We ran rev-vdW-DF2 on a bilayer of H-WSTe (S-W-Te from the bottom) in AbA BaB stacking (registry given bottom first, anions in caps) (remark: not checked against measurements; rough, as the gap is nearly or fully closed) and found that its potential step (top vacuum minus bottom vacuum) is 2597.1 mV, its interlayer shear mode (SM) frequency for rigid layers is 16.2 cm⁻¹ and its rigid-layer breathing mode frequency is 27.5 cm⁻¹.

We ran optB86b-vdW on HfSSe (Se-Hf-S from the top) on HfSe₂ in the AbC CbA stacking (stacking notation starts at the bottom, capitals mark anions, common in-plane lattice imposed on the layers) (remark: not checked against measurements) and found that its potential step (top vacuum minus bottom vacuum) is -45.0 mV.